Calculations on W4Fe2B in Fd-3m with DFT-PBE yield a largest on-site spin moment of 1.650 Bohr magnetons.

With DFT-PBE, we obtain for Bi4Nb2Te5Se in P3m1 a theoretical energy band gap of 0.00 eV.

Calculations on Pb2CGe in Cm (-2% biaxial strain in the (100) plane) with DFT-PBEsol yield an average in-plane stress (tensile positive) of -1.793 GPa.

Calculations on Ba2LaSbO6 in R-3 (+1.5% shear strain between [1-100] and [11-20]) with HSE06@PBE (remark: doubtful: the k-points may have missed a band edge, or a crossing of bands) yield a theoretical E_g (direct) of 6.021 eV.

With mBJ, we obtain for B1 LiH a theoretical energy band gap of 4.79 eV.

With DFT-PBEsol, we obtain for ZrHf3O8 in Pmmm a cell volume per atom of 12.5 A^3/atom.

Calculations on Ba2PCl in R-3m (-0.8% uniaxial strain along [11-20]) with DFT-PBEsol (remark: doubtful) yield an average ε_∞ of 5.923 and a directionally averaged long-wavelength refractive index of 2.434.

With DFT (LDA), we obtain for CuSO4 in F-43m (remark: doubtful: it includes the strain energy of another functional's geometry) a formation enthalpy of -1.18 eV per atom. Experiment gives CuSO4 (Pnma) a formation enthalpy of -771.4 kJ/mol (298 K).